Calculated properties

orthorhombic Ca7Sn2GeN2 [Cmmm, orthorhombic]; DFT-r2SCAN; imaginary part of the interband dielectric function at 3 eV 12; imaginary part of the interband dielectric function at 5 eV 5.3
hexagonal Mg10Ag3Ga3 [P-62m, hexagonal]; DFT-r2SCAN; Vzz(Ag) -1.74 ×10²¹ V/m²; ηQ(Ag) 0.07; Vzz(Ga) 6.02 ×10²¹ V/m²; ηQ(Ga) 0.38; magnitude of e²qQ/h at the Ga site 24.9 MHz; maximum gallium nuclear quadrupole resonance (NQR) frequency 12.7 MHz
rhombohedral YMg2Au4In [R-3m, rhombohedral]; DFT-r2SCAN; wavelength of the dip in R(λ) 580 nm; reflectance at the local minimum of the reflection spectrum 62 %
monoclinic La2Ir2Si2B [C2/m, monoclinic]; DFT-r2SCAN; first-neighbor distance r(Ir–B) 1.96 Å; first-neighbor distance r(Ir–Si) 2.40 Å; first-neighbor distance r(La–B) 2.84 Å